Calculated properties

methyl-functionalized amorphous SiO2 (model of SiOCH) with 2.8 Si-CH3/nm² and 1.4 OH/nm², reaction Hthd → thd* + H* (by O-H scission, opening one of the surface's Si-O bonds; Hthd = 2,2,6,6-tetramethyl-3,5-heptanedione (enol)), 1.45 nm² cell, gas at 10 Pa
functional: transition-state theory on optB88-vdW//r2SCAN+rVV10
remark: r2SCAN+rVV10 missed its lab check on sticking probabilities; one patch of a glass that a learned potential made; the product can fall back, so it assumes a further step that takes 1 s; the slab may have a lower form; with estimated vibrations
log10 of the net rate per site in s⁻¹, ignoring competing reactions (150 °C): -15.2
log10 of the net rate per site in s⁻¹, ignoring competing reactions (250 °C): -15.0
log10 of the net rate per site in s⁻¹, ignoring competing reactions (350 °C): -15.1
log10 of the net rate per site in s⁻¹, ignoring competing reactions (450 °C): -15.2

NH2/NH-terminated amorphous Si3N4 (4.3 NH2/nm², 4.3 NH/nm²), reaction N-H* + MoCp2H2 → N-MoH2(C5H5)* + CpH (MoCp2H2 = bis(cyclopentadienyl)dihydridomolybdenum) at a full inhibitor layer of acetylacetone (enol) (bound by Hacac + NH2* → C5H7O2* + NH3; 3.4 per nm²), less one molecule per cell,, 1.16 nm² cell, gas at 10 Pa
functional: transition-state theory on HSE06-D3(BJ)//r2SCAN+rVV10
remark: not checked against measurements; a spectator ligand has slipped on or left its metal; its edge-sharing tetrahedra may be unusually reactive; one patch of a glass that a learned potential made; the slab has a lower form; with estimated vibrations
log10 of the net rate per site in s⁻¹, ignoring competing reactions (150 °C): -35.4
log10 of the net rate per site in s⁻¹, ignoring competing reactions (250 °C): -28.9
log10 of the net rate per site in s⁻¹, ignoring competing reactions (350 °C): -24.5

clean W(110) surface, reaction Hf(NMe2)4 → Hf(NMe2)3* + NMe2* (Hf(NMe2)4 = tetrakis(dimethylamido)hafnium) at a full inhibitor layer of benzaldehyde (bound by benzaldehyde → C7H5O* + ½ H2; 2.0 per nm²), 1.48 nm² cell, gas at 10 Pa
functional: transition-state theory on optB88-vdW//r2SCAN+rVV10
remark: not checked against measurements; from a constrained structure, not a true saddle; the inhibitors move aside, over an unknown barrier; with estimated vibrations
log10 of the net rate per site in s⁻¹, ignoring competing reactions (150 °C): -8.7
log10 of the net rate per site in s⁻¹, ignoring competing reactions (250 °C): -8.4
log10 of the net rate per site in s⁻¹, ignoring competing reactions (350 °C): -8.1

bare Ru(0001), reaction Ru(cymene)(chd) → Ru(cymene)* + chd* (Ru(cymene)(chd) = (1,3-cyclohexadiene)(p-cymene)ruthenium) at a full inhibitor layer of acetylacetone (enol) (bound by Hacac → C5H7O2* + ½ H2; 2.5 per nm²), 1.57 nm² cell, gas at 10 Pa
functional: transition-state theory on r2SCAN+rVV10
remark: not checked against measurements; from a constrained structure, not a true saddle; its electronic state is in doubt; the final products' energy is unknown; the inhibitors move aside, over an unknown barrier; with estimated vibrations
log10 of the net rate per site in s⁻¹, ignoring competing reactions (150 °C): -33.6
log10 of the net rate per site in s⁻¹, ignoring competing reactions (250 °C): -27.7
log10 of the net rate per site in s⁻¹, ignoring competing reactions (350 °C): -23.7